Computed values

* decomposition of adsorbed CHCO to adsorbed CH and adsorbed CO on the Ru(0001) surface: harmonic transition-state theory on RPBE//rev-vdW-DF2 log10 kf(200 °C) in s⁻¹ 11.1, log10 kf(300 °C) in s⁻¹ 11.6, log10 kf(400 °C) in s⁻¹ 11.9, base-10 logarithm of the per-site reverse rate constant in s⁻¹ at 300 °C and unit coverages 0.9
* SiOH* → OH* + Si* on Mo(110): harmonic transition-state theory on optB88-vdW//rev-vdW-DF2 (remark: the same calculation in rev-vdW-DF2 missed its lab check on barriers) log10 kf(200 °C) in s⁻¹ 4.3, log10 kf(300 °C) in s⁻¹ 5.6, log10 kf(400 °C) in s⁻¹ 6.6, base-10 logarithm of the per-site reverse rate constant in s⁻¹ at 300 °C and unit coverages 4.0